Simulation summary

titanium aluminide contact to CdZnTe2(001) | r2SCAN with HSE06 band edges (remark: this method failed a lab check: a barrier's change between two contacts on one III–V crystal; this method failed a lab check: a barrier's change between two nitrides or other such compounds on Si or Ge) | n-type barrier height: 0.71 eV | p-type barrier height: 0.76 eV
iridium ditelluride contact to 1L WSSe (S side down) | r2SCAN+rVV10 with HSE06 band edges (remark: this method failed a lab check: a barrier's change between two contacts, against spectra) | n-type barrier height: 0.842 eV | p-type barrier height: 1.088 eV
corundum-type gallium oxide (0001) covered by nickel(111) | r2SCAN+rVV10 | equilibrium interface separation d_eq: 2.00 Å
yttrium antimonide (100) [Fm-3m] grown on boron subphosphide (10-11) [R-3m] | r2SCAN+rVV10 | minimum distance across the interface d_min: 2.40 Å | interfacial dipole shift: -1.04 eV
silver sulfate (011) [Fddd] on an indium phosphide (110) [F-43m] substrate | r2SCAN+rVV10 with HSE06 band edges | valence band offset E_v(Ag2SO4) − E_v(InP): -1.56 eV | conduction band offset E_c(Ag2SO4) − E_c(InP): 0.22 eV
CaSnO3 (calcium tin oxide) in Pnma | dielectric-dependent hybrid r2SCAN | computed band-gap energy with spin-orbit effects included: 5.44 eV; vs experiment: band gap 4.4 eV (orthorhombic perovskite)
I-42m Ag2ZnSnS4(001) on Fm-3m NaH(100) | r2SCAN+rVV10 | W_sep: 0.77 J/m² | minimum distance across the interface d_min: 1.74 Å | interfacial dipole shift: 1.50 eV
tantalum carbide (100) [Fm-3m] grown on Bi4Te3(01-15) [R-3m] | r2SCAN+rVV10 (remark: this method failed a lab check: work of separation) | W_sep: 0.87 J/m²
a-Al2O3–crystalline Ti3Zn interface | r2SCAN with HSE06 band edges (remark: a learned potential made the glass; doubtful) | p-type barrier height: 4.677 eV
amorphous Ga0.6Hf0.4O1.24N0.31 on GaN | r2SCAN with hybrid band edges (remark: a learned potential made the glass; this method failed a lab check: barrier for electrons) | conduction band offset E_c(Ga0.6Hf0.4O1.24N0.31) − E_c(GaN): 0.932 eV
zinc gallium selenide (100) [I-4] grown on AlInP2(001) [P-4m2] [zincblende (100)] | r2SCAN+rVV10 | W_sep: 0.54 J/m² | minimum distance across the interface d_min: 2.30 Å | interfacial dipole shift: 1.31 eV
Pnma SrCaSn(001) on P3121 GeO2(10-10) | r2SCAN+rVV10 | minimum distance across the interface d_min: 2.11 Å
Y3Ge4(001) [Cmcm] grown on niobium pentoxide (100) [C2/c] | r2SCAN+rVV10 (remark: this method failed a lab check: work of separation) | W_sep: 1.76 J/m²
zirconium silicate (100) [I41/amd] grown on AgScSe2(10-10) [P-3m1] | r2SCAN+rVV10 | W_sep: 0.43 J/m² | minimum distance across the interface d_min: 2.14 Å | interfacial dipole shift: -0.55 eV
P4/mmm TiAl(101) on Cmcm Ca3VN3(010) | r2SCAN+rVV10 with HSE06 band edges (remark: this method failed a lab check: a barrier's change between two metals on one substrate) | n-type barrier height: 0.69 eV | p-type barrier height: 1.22 eV
magnesium bromide (0001) [P-3m1] on a BaTiSi3O9(0001) [P-6c2] substrate | r2SCAN+rVV10 with HSE06 band edges | valence band offset E_v(MgBr2) − E_v(BaTiSi3O9): 0.26 eV | conduction band offset E_c(MgBr2) − E_c(BaTiSi3O9): 0.65 eV
monolayer Mo0.25W0.75Te2 stacked on monolayer MoSTe | r2SCAN+rVV10 with HSE06 band edges (remark: this method failed a lab check: barrier for holes) | valence band offset E_v(MoSTe) − E_v(Mo0.25W0.75Te2): 0.053 eV
hafnium disilicide (010) [Cmcm] on top of magnesium germanium arsenide (001) [I-42d] | r2SCAN+rVV10 with HSE06 band edges (remark: this method failed a lab check: a barrier's change between two metals on one substrate) | n-type barrier height: 0.77 eV | p-type barrier height: 0.75 eV
RhPb contact to diamond(110) | DFT-r2SCAN | areal energy density of the interface: 4.03 J/m²
a-ZrO2–crystalline triniobium aluminide interface, with 4.5 interfacial O atoms per nm² | DFT-r2SCAN (remark: a learned potential made the glass) | work function of the separated electrode: 4.688 eV | work of adhesion W_ad for rigid separation: 3.113 J/m²
copper contact to gallium arsenide (110) | r2SCAN with HSE06 band edges (remark: this method failed a lab check: a barrier's change between two contacts on one III–V crystal; this method failed a lab check: a barrier's change between two nitrides or other such compounds on Si or Ge) | n-type barrier height: 0.59 eV | p-type barrier height: 0.63 eV; vs experiment: Cu on GaAs: Schottky barrier for electrons 0.82 eV (300 K), Schottky barrier for holes 0.45 eV (single crystal, (100) face, p-type, I-V)
barium disilicate (100) [Pnma] grown on molybdenum diselenide (0001) [P63/mmc] | r2SCAN+rVV10 | W_sep: 0.27 J/m² | minimum distance across the interface d_min: 3.45 Å | interfacial dipole shift: -0.24 eV
SrZn2P2(0001) [P-3m1] on a zirconia(111) [Fm-3m] substrate | r2SCAN+rVV10 with HSE06 band edges | valence band offset E_v(SrZn2P2) − E_v(ZrO2): 3.65 eV | conduction band offset E_c(SrZn2P2) − E_c(ZrO2): 0.10 eV
Pnma PtGe(101) on R3m InGaZnO4(11-20) | r2SCAN+rVV10 | minimum distance across the interface d_min: 1.83 Å | interfacial dipole shift: 0.28 eV